- Ba2TiVS6 (P-3m1), -0.75% uniaxial strain along [11-20]: DFT (PBEsol) energy relative to the unstrained cell 0.345 meV/atom, uniaxial stress, positive in tension -0.579 GPa
- GaTe (R3m): PBE+D3(BJ) lowest optical phonon at the zone centre (negative if imaginary) 44.48 cm⁻¹
- ZrAgGe (I4/mmm), -0.5% uniaxial strain along [110]: DFT (PBEsol) volume 17.8 Å³/atom
- HfNbVTiO8 (Pmmm, orthorhombic): HSE06 hybrid DFT calculated band gap 0.00 eV